DFT results

Within PET-OMat-S (machine-learned potential), a BaSeS(010) slab [Cc, No. 9] (7.2 Å thick film) is found to have a surface energy of 0.5 J/m².
ordered AlP₀.₅As₀.₅ [Cm, No. 8] was studied in GFN1-xTB (tight binding), where its shear modulus (Hill average) equals 33.54 GPa, its Young's modulus (Hill average) equals 86.53 GPa, its Poisson's ratio (Hill average) equals 0.290 and its Vickers hardness (empirical estimate) equals 5.064 GPa.
Within PBEsol, a Si₃CGe₂(100) slab [I4̄m2, No. 119] (5.4 Å thick film) is found to have a surface energy of 1.1 J/m².
Within vdW-DF-cx, Cd2ZnS3 [P3m1] is found to have a calculated widest gap near the Fermi level of 1.279 eV and a calculated gap between filled and empty levels of 1.279 eV.
A (100) thin film of germanium monotelluride (thickness ≈ 12 Å, Pb substituted for the outermost Ge) was studied in LDA, where its electron affinity equals 3.8 eV.
Within PBEsol, the (110) surface of Ag3Br2I [I4/mmm] (8.7 Å film) is found to have an ionization potential of 5.3 eV.
a PtNiGe₂(010) slab [P2₁/c, No. 14] (14.8 Å thick film) was studied in PBEsol, where its mean distance to the nearest neighbour equals 2.387 Å, its distance between the film's outermost nuclei equals 13.88 Å and its shortest distance between two atoms equals 2.298 Å.
Within LDA, ordered In₀.₅Ga₀.₅Se [Pm, No. 6] is found to have a mean electron effective mass of 0.06 electron masses.